## CsMgTlTe2 in C2/m, #12
AM05 results
conduction-band effective mass: 0.63 m₀

## cobalt metal in Fm-3m, #225, Hf_Co, 12.5% Hf doping
PBEsol+DMFT results
largest persistent d-electron local moment in the paramagnet: 0.807 Bohr magnetons
largest instantaneous d-shell moment m_inst: 1.689 Bohr magnetons

## Y2ScN3 in Cmc21, #36, Cd_Sc, 25% Cd doping
hybrid DFT (HSE06) results
remark: doubtful: the moment doesn't fit the electron count, so bands are partly filled on this k-mesh
theoretical max. energy gap near E_F: 1.783 eV
theoretical ε(lowest unoccupied) − ε(highest occupied): 0.000 eV
total spin magnetic moment of the cell: 0.750 Bohr magnetons
largest on-site spin moment: 0.172 Bohr magnetons

## α-dilithium oxide, Cr_Li, site fraction 1/32
LDA+U results
total spin magnetic moment of the cell: 5 Bohr magnetons
largest on-site spin moment: 4.033 Bohr magnetons

## Hf4Mn in I4/m, #87
MS-B86bl results
mean density of states in a window of roughly ±0.2 eV centred on E_F: 0.909 states/eV per atom

## ordered W0.5Mo0.5Si0.5Ge1.5 in Cm, #8, (010) surface plane, 9.8 Å thick
r2SCAN+SOC results
mean density of states in a window of roughly ±0.2 eV centred on E_F: 0.534 states/eV per atom

## AuCu2Sn4 in R-3m, (0001) surface, 8.9 Å film
hybrid DFT (HSE06) results
theoretical E_gap: 0.0 eV

## CoCuAu4Sn8 in P-1
DFT (r2SCAN) results
mean atomic volume: 22 Å³/atom

## Y2Cu4GaAl3 in C222, Zn substituting for Al (4-fold site), 1 in 9
DFT (PBEsol) results
mean density of states in a window of roughly ±0.4 eV centred on E_F: 0.506 states/eV per atom

## ordered Cd0.75Hg0.25S in Amm2, #38
HSE12 results
theoretical E_gap: 1.9 eV

## ordered In0.8Ga0.2As0.4Sb0.6 in Imm2, #44, (010) surface plane, 8.9 Å thick
HISS results
theoretical min. direct gap: 1.046 eV

## HfTaAl4 in F-43m
DFT (PBEsol) results
reflectivity R(λ = 589 nm): 55.41 %
real refractive index (193 nm): 1.439
imaginary refractive index (193 nm): 2.723

## Y3O4Cl in Cmcm, #63, V_Cl×, supercell size: 32 atoms
DFT (PBEsol) results
theoretical max. energy gap near E_F: 2.493 eV
theoretical ε(lowest unoccupied) − ε(highest occupied): 0.117 eV

## ScBi3Se4TeS in Cm, #8
rev-vdW-DF2 results
Bi4Se4TeS–Sc4Se4TeS mixing energy (C2/m endmembers as reference): 7.289 meV per atom

## Ta3V2C5 in R-3m, #166, Vac_C× (next to 6 V), supercell size: 40 atoms
r2SCAN+D3(BJ) results
mean density of states in a window of roughly ±0.4 eV centred on E_F: 0.413 states/eV per atom

## potassium hexafluoroarsenate(V) in R-3m, #166, (11-20) surface plane, 3.7 Å thick
WC results
theoretical E_gap: 5.0 eV

## CoPtZn2 in Fm-3m, #225
hybrid DFT (HSE06) results
theoretical E_gap: 0.0 eV

## AgInSn3 in C2/m, #12, (110) surface plane, 12.7 Å thick
hybrid DFT (HSE06) results
theoretical E_gap: 0.0 eV

## rock-salt HfC in Fm-3m, Au substituting for Hf, 1 in 16
optPBE-vdW results
energy of substitution: 7.0 eV

## TlIn4I5 in Immm
hybrid DFT (HSE06) results
theoretical max. energy gap near E_F: 1.853 eV
theoretical ε(lowest unoccupied) − ε(highest occupied): 1.853 eV

## Sc4PtNi2Au in R-3m, #166, (11-20) surface plane, 11.4 Å thick
hybrid DFT (HSE06) results
mean density of states in a window of roughly ±0.2 eV centred on E_F: 0.520 states/eV per atom

## Cd3MgZn2Se5Te in Cm, #8
PET-MAD-S 1.6+D3(BJ) (machine-learned potential) results
Hill-averaged shear modulus G_H: 18.70 GPa
E_Hill: 50.04 GPa
largest normal-mode wavenumber at the simulation cell's Brillouin-zone center: 294.0 1/cm
Cd3Zn3Se5Te–Cd3Mg3Se5Te mixing energy (Cm endmembers as reference): -7.138 meV per atom
VRH Poisson's ratio: 0.338
longitudinal wave speed c_L in a polycrystal: 3.820 km/s

## Ta6FeIr in Pm-3
DFT (PBEsol) results
mean density of states in a window of roughly ±0.4 eV centred on E_F: 0.623 states/eV per atom
Hill-averaged shear modulus G_H: 118.8 GPa
E_Hill: 307.4 GPa
elastic stiffness coefficient c11: 493.3 GPa
elastic stiffness coefficient c12: 124.5 GPa
elastic stiffness coefficient c44: 87.93 GPa

## V3Mo2Pd in P4/mmm, #123, Mo_V× (next to 4 Mo, 4 Pd and 6 V), supercell size: 24 atoms, reference: pure elements
hybrid DFT (HSE06) results
remark: doubtful: it includes the strain energy of another functional's geometry
formation energy: 0.6 eV